First-principles data

[r2SCAN with semicore states] non-crystalline InGaZnO4 formed by cooling at 270 kelvin per picosecond, O atom (bonded to 2 In and 2 Zn at 1.99 to 2.12 Å), melt-quench model no. 6, without defects (remark: such values missed their lab check; a learned potential made the glass; the sign means little, as η is near 1): electric quadrupole coupling constant C_Q of the O-17 nucleus = -2.62 MHz
[HSE06 on r2SCAN geometries] amorphous ternary oxide containing indium and gallium in a mole ratio of 2 to 1, O atom (bonded to 3 Ga at 1.90 to 1.97 Å), melt-quench model no. 2, without defects (remark: such values missed their lab check; a learned potential made the glass): electric quadrupole coupling constant C_Q of the O-17 nucleus = 5.20 MHz
[DFT (r2SCAN)] amorphous In-Ga oxide (In:Ga = 3:1), O atom (bonded to 3 In and 1 Ga; 2.88 Å from the defect) at an O vacancy (charge 0; the missing O was bonded to 1 In and 2 Ga; nearest metals Ga at 1.6 Å, Ga at 1.9 Å, In at 2.0 Å, Ga at 3.2 Å and In at 3.2 Å) (remark: such values missed their lab check; a learned potential made the glass; the sign means little, as η is near 1): electric quadrupole coupling constant C_Q of the O-17 nucleus = 2.39 MHz, asymmetry parameter of the nuclear quadrupole interaction = 0.97
[DFT (r2SCAN)] amorphous In-Ga-Zn-O (In:Ga:Zn = 4:2:3), O atom (bonded to 3 In and 1 Zn; 3.81 Å from the defect) at an O vacancy (charge 0; the missing O was bonded to 1 In, 1 Ga and 1 Zn; nearest metals Ga at 1.6 Å, Zn at 1.7 Å, In at 2.3 Å, In at 3.0 Å and Zn at 3.1 Å) (remark: such values missed their lab check; a learned potential made the glass): electric quadrupole coupling constant C_Q of the O-17 nucleus = 4.17 MHz, asymmetry parameter of the nuclear quadrupole interaction = 0.14
[HSE06 on r2SCAN geometries] amorphous In-Ga-Zn oxide (In:Ga:Zn = 1:3:2), O atom (bonded to 1 In, 2 Ga and 1 Zn; 2.23 Å from the defect) at an O vacancy holding one H (charge -1; as H on metal; the missing O was bonded to 3 Ga and 1 Zn; nearest metals Ga at 2.0 Å, Ga at 2.2 Å, Ga at 2.4 Å, Zn at 2.4 Å and Ga at 3.0 Å) (remark: such values missed their lab check; a learned potential made the glass; it may ionize in a larger cell; metals trap two of the electrons, and in HSE06 such forms are almost never as stable as charge +1; includes a lasting rearrangement of the glass): electric quadrupole coupling constant C_Q of the O-17 nucleus = -2.99 MHz
[LAK on r2SCAN geometries] In2O3 with an amorphous structure, O atom (bonded to 4 In; 3.43 Å from the defect) at an O vacancy holding one H (charge -1; as H on metal; the missing O was bonded to 3 In; nearest metals In at 1.8 Å, In at 1.9 Å, In at 2.2 Å, In at 3.5 Å and In at 3.5 Å) (remark: such values missed their lab check; a learned potential made the glass; it may ionize in a larger cell; metals trap two of the electrons, and in HSE06 such forms are almost never as stable as charge +1): electric quadrupole coupling constant C_Q of the O-17 nucleus = 1.88 MHz